SevenNet-l3i5 (machine-learned potential) gives monoclinic TiVGe₂Si₂ [#3] (2/2 superlattice) a volume of 14.4 Å^3/atom. PBE+D3(BJ) gives a sheet of molybdenum diselenide (MoSe₂) (two monolayers in the same orientation, selenium above molybdenum) (remark: doubtful) an ionization potential of 5.05 eV.